Computed values

We ran r2SCAN on a (11$\bar{2}$0) slab of rhombohedral F$_6$NiPd (space group R$\bar{3}$) (4.9 Å thick film) and found that its largest spin moment on one atom is 1.706 μB.

We ran r2SCAN+SOC on W$_\text{Sc}$ in cubic CuIrSc$_2$ (space group Fm$\bar{3}$m) (1 out of 16) and found that its density of states within about 0.4 eV of the Fermi level is 0.577 states/eV per atom.

When neutral V$_\text{S}$ (site 4 of 4) in monoclinic Cd$_4$S$_4$TeZn (space group Cm) (periodic cell with 30 atoms) is calculated with r2SCAN, the mean outward shift of the defect site's first shell of neighbours is -0.333 Å and the largest shift of a host atom is 0.513 Å.

We ran r2SCAN+rVV10 on a nanosheet of CrO$_5$P and found that its electron affinity is 5.65 eV.

We ran LDA on hexagonal GePtZr (space group P6$_3$mc) and found that its density of states within about 0.2 eV of the Fermi level is 0.260 states/eV per atom.

When tetragonal CuMg$_3$Sc$_4$ (space group P4/mmm) is calculated with TM, the density of states within about 0.4 eV of the Fermi level is 1.016 states/eV per atom.

When hexagonal BaNi$_2$O$_6$Sr (space group P$\bar{6}$m2) is calculated with TM, the electron effective mass is 1.37 electron masses.

We ran LDA on neutral Bi$_\text{Sb}$ in rhombohedral Bi$_2$S$_3$Sb$_2$ (space group R$\bar{3}$m) (periodic cell with 28 atoms) and found that its computed gap between filled and empty levels is 0.020 eV.

We ran r2SCAN+rVV10 on In$_\text{Si}$ in tetragonal SeSiTh (space group I4/mmm) (1 out of 10) (remark: doubtful) and found that its density of states within about 0.4 eV of the Fermi level is 0.253 states/eV per atom.

We ran BEEF-vdW on monoclinic Co$_2$Fe$_3$Pt$_4$ (space group C2/m) (remark: doubtful: it includes the strain energy of another functional's geometry) and found that its formation energy is -0.12 eV per atom.

We ran PBEsol on tetragonal Co$_7$Fe$_8$Re (space group I4/mmm) (pair in the close arrangement) (remark: doubtful) and found that its interaction energy of the pair (negative for attraction) is -0.277 eV.

We ran BEEF-vdW on tetragonal Al$_2$MnPdPt$_2$Ti$_2$ (space group P$\bar{4}$m2) and found that its density of states within about 0.4 eV of the Fermi level is 0.547 states/eV per atom.

We ran HSE06 on Hf$_\text{Zr}$ (site 2 of 2) in monoclinic O$_8$Sr$_2$Zr$_3$ (space group C2/m) (1 out of 6) and found that its computed widest gap near the Fermi level is 5.489 eV and its computed gap between filled and empty levels is 5.489 eV.

When Bi substituting for Te in Cu3VSe2Te2 (space group Cmm2) (1 in 8) is calculated with HSE06, the computed widest gap near the Fermi level is 0.974 eV and the computed gap between filled and empty levels is 0.000 eV.

When a (100) slab of tetragonal Cu$_4$PdPt$_4$ (space group I4/mmm) (8.0 Å thick film) is calculated with r2SCAN, the mean distance to the nearest neighbour is 2.563 Å, the distance between the film's outermost nuclei is 6.571 Å and the shortest distance between two atoms is 2.448 Å.

We ran r2SCAN on Mo substituting for Ti in TiRh3 (space group Pm-3m) (1 in 8) and found that its lattice constant a is 3.821 Å, its mean distance from the doped site to its 12 nearest neighbours is 2.690 Å and its change in volume per atom is 0.028 %.